DFT results

r²SCAN+U gives H3Mn4O8 (No. 1) a largest atomic moment of 3.33 μB, a magnetisation of 0.00 T and a lead of parallel spins over the best other order of -8 meV per magnetic atom. r2SCAN gives Al10FeMn (No. 149) a volume of 14.8 Å³ per atom. DFT (HSE06) gives Cu2NiHfO6 (R3) (start: HSE06) a band gap of the HSE06 run from which G0W0 starts of 1.68 eV. r²SCAN+rVV10 predicts that CoSb2TiZn (No. 160) has a density of 6.51 g/cm³, an energy above competing phases of 118 meV/atom, a cohesive energy of 3.74 eV/atom and a states at Fermi level of 0.18 per eV per atom. r2SCAN predicts that In2SnTi (No. 51) has a formation energy of -0.18 eV per atom. r²SCAN+rVV10 predicts that CdCuInMgSe4 (No. 7) has a volume of 25.7 Å³ per atom. r²SCAN+U predicts that NiO5V2 (No. 38) has a largest atomic moment of 1.60 μB, a magnetisation of 0.00 T, a size of the spin polarisation at Fermi level of 0.00 % and a lead of parallel spins over the best other order of -51 meV per magnetic atom. r2SCAN gives Fe2P (P-62m) a density of 7.21 g/cm³, an energy above competing phases of 19 meV/atom, a cohesive energy of 4.54 eV/atom and a states at Fermi level of 0.45 per eV per atom. When it is measured, the density is 6.85 g/cm³.